[HSE06-D3(BJ)//r2SCAN+rVV10] Si(001)-(2×1) with SB steps lacking rebonded edge atoms and H passivation away from the reaction site, reaction Ga(CH3)3(g) → Ga(CH3)2* + CH3* (dissociative adsorption) at two neighbouring atoms of a step's edge (bare Si and bare Si), 4.73 nm² supercell (remark: not checked against measurements; its electronic state is in doubt): adsorption energy before reaction, E(adsorbed) − E(separated) = -0.59 eV
[ωB97M-V//r2SCAN+rVV10] Cl-covered Ge(001)-2×1, reaction PH3(g) + Cl* → PH2* + HCl(g) (exchange with a surface group; the two bonds swap partners) at a surface Ge atom, 2.56 nm² cell (remark: not checked against measurements): adsorption energy before reaction, E(adsorbed) − E(separated) = -0.19 eV, energy change on going from the separated reactants to the separated products = 0.09 eV, reaction energy from separated reactants to adsorbed products, before desorption = -0.03 eV, desorption energy of the gaseous product = 0.12 eV
[rev-vdW-DF2//r2SCAN+rVV10] InF3(01-12), ligand transfer F* + SOCl2 → Cl* + SOFCl, which hands Cl to a top In atom (originally bonded to 6 F), 1.17 nm² cell (remark: not checked against measurements): E_ads of the reactant prior to reaction (more negative = stronger binding) = -0.49 eV, energy change of reaction, separated reactants to products after desorption = -0.33 eV, reaction energy from the separated reactants to the adsorbed products, before desorption = -0.48 eV, product desorption energy = 0.15 eV
[ωB97M-V//r2SCAN+rVV10] CdF2 (111) surface, ligand transfer F* + AlCl(CH3)2 → Cl* + AlF(CH3)2, which hands Cl to a top Cd atom (originally bonded to 7 F), 1.50 nm² supercell (remark: not checked against measurements): E_ads of the reactant prior to reaction (more negative = stronger binding) = -1.96 eV, energy change of reaction, separated reactants to products after desorption = -0.98 eV
[ωB97M-V//r2SCAN+rVV10] hydroxylated bixbyite In2O3(111), with 3.4 bridging OH per nm², reaction OH* + N2H4 → NHNH2* + H2O (surface group's replacement), 1.78 nm² cell (remark: not checked against measurements): adsorption energy before reaction, E(adsorbed) − E(separated) = -1.38 eV, energy change on going from the separated reactants to the separated products = -0.31 eV, reaction energy from separated reactants to adsorbed products, before desorption = -0.97 eV, desorption energy of the gaseous product = 0.66 eV
[rev-vdW-DF2//r2SCAN+rVV10] hydroxylated α-Al2O3(0001), with 15.3 bridging OH per nm², reaction O-SiH2(NHtBu)* + H2O → O-SiH2(OH)* + tBuNH2 (co-reactant's ligand exchange; following O-H* + SiH2(NHtBu)2 → O-SiH2(NHtBu)* + tBuNH2; the grafted Si is bonded to one O of the surface), 1.37 nm² cell (remark: not checked against measurements): E(pre-reaction complex) − E(surface) − E(gas-phase reactant) = -0.61 eV, final-state energy with the by-product desorbed, referenced to the isolated reactants = -0.22 eV, reaction energy from separated reactants to separated products at the most favorable site found = -0.38 eV, reaction energy from isolated reactants to adsorbed products (before desorption) = -0.86 eV, desorption energy of the gas-phase product = 0.64 eV
[rev-vdW-DF2//r2SCAN+rVV10] InSb(110) surface without adsorbates, reaction CBr4(g) → CBr3* + Br* (dissociative adsorption; CBr3 goes to the Sb atom and Br to the In atom) at two bonded surface atoms (bare In and bare Sb), 1.80 nm² supercell (remark: not checked against measurements): adsorption energy before reaction, E(adsorbed) − E(separated) = -0.62 eV, reaction energy from separated reactants to product = -2.01 eV
[RPBE//r2SCAN+rVV10] amorphous Si3N4 with 4.3 F and 4.3 NH per nm², etch step (*N)3SiF + FNO(g) → (*N)2SiF2 + *N(NO) (FNO breaking the Si-N back bond), at the Si that starts bonded to F at 1.58, N at 1.73, N at 1.77 and N at 1.80 Å, whose 1.77 Å bond breaks, 1.16 nm² cell (remark: not checked against measurements; one patch of a glass that a learned potential made; one site of one small amorphous model; the surface is metastable, as it has a lower form): E_ads = E(surface + reactant) − E(surface) − E(reactant) = -0.02 eV, reaction energy E_rxn of product formation at the best site located, referenced to infinitely separated reactants = -0.56 eV
[rev-vdW-DF2//r2SCAN+rVV10] InN(10-10) surface without adsorbates, reaction GeH4(g) → GeH3* + H* (dissociative adsorption; GeH3 goes to the In atom and H to the N atom) at two bonded surface atoms (bare In and bare N), 1.61 nm² supercell (remark: not checked against measurements): adsorption energy before reaction, E(adsorbed) − E(separated) = -0.34 eV, reaction energy from separated reactants to product = -2.37 eV
[RPBE//r2SCAN+rVV10] (101) surface of α-cristobalite SiO2 with 4.9 F/nm², ligand transfer F* + GaCl3 → Cl* + GaFCl2, which hands Cl to a top Si atom (originally bonded to 3 O and 1 F), 1.63 nm² supercell (remark: not checked against measurements): E_ads of the reactant prior to reaction (more negative = stronger binding) = 0.18 eV, energy change of reaction, separated reactants to products after desorption = 0.85 eV, reaction energy from the separated reactants to the adsorbed products, before desorption = 1.00 eV, product desorption energy = -0.15 eV
[r2SCAN+rVV10] β-ZrF4(-111), ligand transfer F* + B(CH3)3 → CH3* + BF(CH3)2, which hands CH3 to a top Zr atom (originally bonded to 6 F), 1.80 nm² cell (remark: not checked against measurements): E_ads of the reactant prior to reaction (more negative = stronger binding) = -0.35 eV, energy change of reaction, separated reactants to products after desorption = 0.86 eV, reaction energy from the separated reactants to the adsorbed products, before desorption = 0.35 eV, product desorption energy = 0.50 eV
[RPBE//r2SCAN+rVV10] hydrogen-passivated Si0.5Ge0.5(100)-2×1 surface with a single H bonded to every dimer atom, etch step (*Ge)2(*SiH)Ge• + CF3I(g) → (*Ge)2(*SiH)GeI + CF3(g) (the dangling bond taking I from CF3I), cell area 1.22 nm² (remark: not checked against measurements; one random arrangement of the alloy): E_ads = E(surface + reactant) − E(surface) − E(reactant) = 0.27 eV, ΣE(isolated products) − ΣE(isolated reactants) = -0.16 eV, reaction energy from separated reactants to adsorbed products = -0.14 eV, desorption energy of the gas-phase product = -0.02 eV
[RPBE//r2SCAN+rVV10] bare tetragonal SrTiO3(001), SrO-ended, etch step CH3F(g) → CH3 (on 1 O) + F (on 2 Sr), with the surface's Ti-O parted (CH3F breaking its C-F bond), 1.21 nm² cell (remark: not checked against measurements): E_ads of the reactant prior to reaction (more negative = stronger binding) = -0.03 eV, reaction energy relative to the separated reactants = -1.34 eV
[RPBE//r2SCAN+rVV10] unmodified anatase TiO2(001), etch step *TiCl + HCl(g) → *TiCl-Cl + H (on 1 O) (HCl splitting its H-Cl bond; once the site has reacted with 1 HCl), 1.28 nm² supercell (remark: not checked against measurements; the surface is metastable, as it has a lower form): E_ads of the reactant prior to reaction (more negative = stronger binding) = 0.15 eV
[rev-vdW-DF2//r2SCAN+rVV10] pristine Re(0001) surface, reaction N2H4 → NHNH2* + H* (dissociative adsorption), 1.05 nm² supercell (remark: not checked against measurements): adsorption energy before reaction, E(adsorbed) − E(separated) = -1.55 eV, reaction energy from separated reactants to product = -2.60 eV
[ωB97M-V//r2SCAN+rVV10] hydroxylated wurtzite ZnO(10-10), with 3.0 terminal OH, 3.0 bridging OH and 3.0 H2O per nm², reaction O-H* + AlMe2(OiPr) → O-AlMe(OiPr)* + CH4 (first ligand exchange), 1.34 nm² cell (remark: not checked against measurements): adsorption energy before reaction, E(adsorbed) − E(separated) = -2.16 eV, energy change on going from the separated reactants to the separated products = -1.82 eV, reaction energy at the most stable site found, from separated reactants to separated products = -3.45 eV, reaction energy from separated reactants to adsorbed products, before desorption = -2.11 eV, desorption energy of the gaseous product = 0.29 eV